BaB2ZrO6 (R-3) by DSH -> calculated smallest direct gap 8.079 eV